First-principles data

Within rev-vdW-DF2, TaHBr4 adsorbed on Al-terminated Al3Ta(110) is found to have a minimum bond length from adsorbed-species tantalum to surface aluminum of 2.77 Å, a shortest tantalum-tantalum bond from adsorbate to surface of 2.87 Å, a minimum bond length from adsorbed-species bromine to surface aluminum of 2.48 Å, a minimum bond length from adsorbed-species hydrogen to surface aluminum of 1.72 Å, a longest Ta-Br bond length in the adsorbate of 2.85 Å and a d_Ta–H of the adsorbed species of 1.83 Å.